DFT results

La5NS4 (space group C2/m), Gd replacing La (site 2 of 3), 1 in 15 / GGA-PBEsol / ΔE_sub: 0.01 eV